r2SCAN+rVV10 gives C₃H₁₂CuN₂O₉S in P1̄, triclinic a 2p orbital population per N atom (occupied states) of 4.1, a centroid of the occupied N 2p PDOS (E_VBM = 0) of -6.25 eV, a 1s orbital population per H atom (occupied states) of 0.4, a centroid of the occupied H 1s PDOS (E_VBM = 0) of -7.72 eV, a 3d orbital population per Cu atom (occupied states) of 9.2 and a centroid of the occupied Cu 3d PDOS (E_VBM = 0) of -2.13 eV.
r2SCAN predicts that Cs3Cd2F7 in I4/mmm has a closest Cd–F contact distance of 2.21 Å and a closest Cs–F contact distance of 2.98 Å.